[DFT-PBEsol] WMo2 (P-3m1, #164), biaxial ε∥ = -0.5%, (0001) plane: density of states within about 0.2 eV of the Fermi energy = 0.557 states/eV per atom, Fermi-surface average of vF = 7.648 10⁵ m/s, total energy per atom referenced to zero strain = 1.136 meV/atom, average in-plane stress (tensile positive) = -2.206 GPa